Simulation summary

Formula; Symmetry; System; Functional; Result; expt.
MgZn3O4; Pmn21; temperature: 300; r2SCAN; "highest principal lattice thermal conductivity (LTC) at 300 K from an r2SCAN phonon BTE calculation 30.19 W m⁻¹ K⁻¹; isotopically pure average lattice thermal conductivity at 300 K (r2SCAN, BTE) 29.51 W m⁻¹ K⁻¹; Γ_4ph/Γ_total of heat-carrying phonons at 300 K (r2SCAN, BTE) 8.1 %; phonon mean free path at which the normalized cumulative κL reaches 0.5 (BTE with r2SCAN, T = 300 K) 131.5 nm; κL along a at 300 K (BTE, r2SCAN) 26.38 W m⁻¹ K⁻¹; phonon thermal conductivity along b at 300 K from r²SCAN Boltzmann transport calculations 26.12 W m⁻¹ K⁻¹"; -
Ta3NbB; Cmcm; (021) surface; r2SCAN+rVV10; work function 3.78 eV; -
MgHg4S5; I-4m2; -; HSE06; theoretical bandgap energy 0.96 eV; -
PaV3O6; R3; -; r2SCAN; total magnetic moment per atom 0.20 μB/atom; -
scheelite-type hafnium silicate; -; -; DD-r2SCANH with spin-orbit coupling; theoretical bandgap energy 7.87 eV; HfSiO4 (amorphous): band gap = 6.0 eV
NiSnBr6; P-31c; -; r2SCAN+rVV10; "phonon mean free path at which the normalized cumulative κL reaches 0.5 (BTE with r2SCAN, T = 300 K) 26.7 nm; Γ_4ph/Γ_total of heat-carrying phonons at 300 K (r2SCAN, BTE) 7.6 %"; -
sodium gallate (NaGaO2); R-3m; -; r2SCANh; "ε_inf 3.19; lowest zone-centre optical mode frequency 180 1/cm; highest zone-centre vibrational frequency including the LO shift 645 1/cm"; -
NiAuBi2; P-3m1; -; time-dependent r2SCAN; main EELS peak energy (TDDFT) 16.8 eV; -
Ba(BF4)F; Pmn21; -; HSE06; "theoretical minimum direct band gap 10.04 eV; theoretical E_gap with SO coupling 9.99 eV"; -
Cr3Ta8O24; Pmm2; -; r2SCAN+U; "volumetric mass density 8.13 g/cm3; decomposition energy (negative if stable) 51 meV atom⁻¹; density of states at the Fermi level 0.04 per eV per atom"; -
La3InTe2; Immm; -; r2SCAN; cell volume per atom 34.9 A^3/atom; -
CaCoTi(AsO4)3; R3c; -; r2SCAN+U; total magnetic moment per atom 0.00 μB/atom; -